## monoclinic Nb2V3Mo6 in C2/m
r²SCAN results
ε″ (interband, 0.5 eV): 104
ε″ (interband, 0.75 eV): 61
ε″ (interband, 1 eV): 44
ε″ (interband, 1.25 eV): 38
ε″ (interband, 1.5 eV): 32
ε″ (interband, 2 eV): 28

## tetragonal Nb14MoIr in P4/mmm
r²SCAN results
ε″ (interband, 3 eV): 18
ε″ (interband, 5 eV): 18

## hexagonal LaMgZn in P-6m2
r²SCAN results
ε″ (interband, 3 eV): 6.3
ε″ (interband, 5 eV): 5.4

## tetragonal CaYRh2 in P4/mmm
r²SCAN results
ε″ (interband, 0.5 eV): 22
ε″ (interband, 0.75 eV): 26
ε″ (interband, 1 eV): 34
ε″ (interband, 1.25 eV): 23
ε″ (interband, 1.5 eV): 13
ε″ (interband, 2 eV): 9.0

## rhombohedral CaSc3Ni8 in R3m
r²SCAN results
ε″ (interband, 0.5 eV): 82
ε″ (interband, 0.75 eV): 75
ε″ (interband, 1 eV): 43
ε″ (interband, 1.25 eV): 35
ε″ (interband, 1.5 eV): 38
ε″ (interband, 2 eV): 21

## tetragonal LaScCo4B4 in P4/mmm
r²SCAN results
ε″ (interband, 3 eV): 13
ε″ (interband, 5 eV): 8.1

## orthorhombic CuSe in Cmcm
r²SCAN results
ε″ (interband, 3 eV): 3.3
ε″ (interband, 5 eV): 8.0

## orthorhombic Nb4Zn in Fmmm
r²SCAN results
ε″ (interband, 3 eV): 18
ε″ (interband, 5 eV): 12

## tetragonal Co2MoSi in P4/mmm
r²SCAN results
ε″ (interband, 3 eV): 21
ε″ (interband, 5 eV): 9.7

## hexagonal CaPd3Ga2 in P6/mmm
r²SCAN results
ε″ (interband, 3 eV): 5.6
ε″ (interband, 5 eV): 5.0

## Y3Pd2Sn3 in Cmcm
r²SCAN results
ε″ (interband, 0.5 eV): 39
ε″ (interband, 0.75 eV): 40
ε″ (interband, 1 eV): 29
ε″ (interband, 1.25 eV): 24
ε″ (interband, 1.5 eV): 20
ε″ (interband, 2 eV): 15

## Ba4Bi3ScO12 in Im-3m
r²SCAN results
ε″ (interband, 0.5 eV): 2.5
ε″ (interband, 0.75 eV): 0.99
ε″ (interband, 1 eV): 0.55
ε″ (interband, 1.25 eV): 0.53
ε″ (interband, 1.5 eV): 0.79
ε″ (interband, 2 eV): 2.2

## orthorhombic Zr3NbRu4 in Pmmm
r²SCAN results
ε″ (interband, 3 eV): 23
ε″ (interband, 5 eV): 15

## La2Mg3Al in R-3m
r²SCAN results
ε″ (interband, 3 eV): 7.9
ε″ (interband, 5 eV): 7.1

## hexagonal Mn2InC in P6_3/mmc
r²SCAN results
ε″ (interband, 0.5 eV): 35
ε″ (interband, 0.75 eV): 26
ε″ (interband, 1 eV): 30
ε″ (interband, 1.25 eV): 32
ε″ (interband, 1.5 eV): 32
ε″ (interband, 2 eV): 23

## tetragonal La2MgPd3Ga4 in P-4m2
r²SCAN results
ε″ (interband, 3 eV): 7.6
ε″ (interband, 5 eV): 6.3